{"compound": "CdZn4Te5", "space_group": "P3m1, trigonal", "system": "Sb substituting for Te", "method": "the study of a defect (r²SCAN+rVV10, against HSE06's band edges, with one trapped carrier's self-interaction removed)", "E_f(defect) at E_F = (E_V + E_C)/2 for the most favorable chemical potentials [eV]": 0.52}
{"compound": "In2SbAs", "space_group": "P-4m2", "system": "interstitial H", "method": "the study of a defect (r²SCAN+rVV10, against HSE06's band edges)", "E_f(defect) at E_F = (E_V + E_C)/2 for the most favorable chemical potentials [eV]": 1.36}